Compound; System; Functional; Remark; Desorption energy of the gas-phase product [eV]
SiO2 (amorphous, OH surface density 4.1/nm²); "etch step (*O)SiF3 + COF2(g) → *OCOF + SiF4(g) (COF2 breaking the last Si-O back bond; once the site has reacted with 2 HF), initial coordination shell of the reacting Si: 3 F at 1.56, 1.57 and 1.57 Å plus 1 O at 1.60 Å, scissile bond 1.60 Å, supercell area 1.45 nm²"; HSE06-D3(BJ)//r2SCAN+rVV10 with a ωB97M-V cluster correction; "not checked against measurements; a better way to the gas may need less; one patch of a glass that a learned potential made; one site of one small amorphous model; the surface is metastable, as it has a lower form"; 0.29